First-principles data

r2SCAN+rVV10 predicts that WF6 adsorbed on a full inhibitor layer of bis(dimethylamino)dimethylsilane (bound by SiMe2(NMe2)2 + H* → SiC4H12N* + C2H7N; 1.8 per nm²), less one molecule per cell, on amorphous Al<sub>2</sub>O<sub>3</sub> with 7.2×10¹⁴ OH/cm² (1.11 nm² cell) (remark: one patch of a glass that a learned potential made; the slab has a lower form) has a shortest distance from the molecule's F to the surface's H of 1.91 Å, a shortest distance from the molecule's W to the surface's O of 2.11 Å, a precursor W height above the top non-hydrogen atom of the undisturbed layer of -0.2 Å and a net Bader charge of the adsorbed molecule of -0.24 e.
r2SCAN+rVV10 predicts that WF6 adsorbed on a full inhibitor layer of acetylacetone (enol) (bound by Hacac + NH2* → C5H7O2* + NH3; 3.4 per nm²), less one molecule per cell, on amorphous Si<sub>3</sub>N<sub>4</sub> surface with 4.3 NH<sub>2</sub> nm⁻² and 4.3 NH nm⁻² (1.16 nm² cell) (remark: one patch of a glass that a learned potential made; the slab has a lower form) has a shortest distance from the molecule's F to the surface's H of 2.31 Å, a precursor W height above the top non-hydrogen atom of the undisturbed layer of 0.0 Å and a net Bader charge of the adsorbed molecule of -0.07 e.